| Crystal | System | Theory | Remark | Sc-N bond length within the adsorbate [Å] |
|---|---|---|---|---|
| Sc(CH3NC(CH3)NCH2) adsorbed on Al/Sc-terminated Al3Sc(111) precovered with 12.1 N per nm² | surface cell area 1.16 nm² | rev-vdW-DF2 | the surface itself rearranges; the layer rearranges into a lower form than its reference; the layer has a lower arrangement that the search missed; may include a further rebuilding of the surface | 2.20 |